First-principles data

ZnSe (F-43m) at 6.25% I occupancy of the Se site (1.4×10²¹ I atoms per cm³), periodic impurity array (q = 0), undoped r2SCAN latt. params., site sym. -43m by DFT (r2SCAN) (remark: not checked against measurements) → average I nearest-neighbor distance 2.791 angstrom, I displacement from the substitutional site 0.00 angstrom, average first-shell distance around the replaced atom in the undoped lattice 2.454 angstrom
the reaction NH3* → NH2* + H* on Al/Co-terminated CoAl(110) precovered with 3.3 I per nm², 0.91 nm² cell by harmonic transition-state theory on r2SCAN+rVV10//rev-vdW-DF2 (remark: the same calculation in rev-vdW-DF2 missed its lab check on clean surfaces' barriers; any barrier to entering the layer is left out; the slab's lower magnetic state isn't used) → log10 of the probability of reaction per impinging gas molecule at 300 °C, provided the layer does not block it -0.2
clean p(2×2)-reconstructed Ge(100) surface with asymmetric (buckled) dimers after uptake of 0.8 S atoms/nm², periodic surface cell, 1.28 nm² in area by r2SCAN+rVV10 (remark: from a provisional projection) → initial mean ICOHP of intact Ge–Ge backbonds, surface Ge later bonded to 1 added S -4.86 eV, mean ICOHP per intact Ge–Ge back bond in the modified surface, surface Ge carrying 1 added S -4.84 eV
amorphous indium gallium zinc oxide with an atomic ratio of In:Ga:Zn = 2:1:1, O atom (of a hydroxyl; neighbours Zn at 2.00 Å (which has 4 O), In at 2.26 Å (5 O), In at 2.40 Å (5 O); H at 0.983 Å; 0.98 Å from the defect) at interstitial H (charge +1; as a hydroxyl; nearest metals Zn at 2.6 Å, In at 2.7 Å, In at 3.0 Å, In at 3.0 Å and In at 3.0 Å) by LAK ΔSCF on r2SCAN geometries (remark: a learned potential made the glass; includes a lasting rearrangement of the glass; without the cell's charged background, about 0.2 eV higher per unit of positive charge) → O 1s XPS binding energy shift vs. the mean over O atoms in the defect-free film 1.40 eV